First-principles data

With WC, we obtain for SrMgAgZn [R3m] a density of states within about 0.2 eV of the Fermi level of 0.515 states/eV per atom and a mean Fermi velocity of 6.607 10⁵ m/s.
With AM05, we obtain for the Sc$_3$RuAg$_2$ (110) surface [P4/mmm] (6.9 Å film) a work function of 3.16 eV.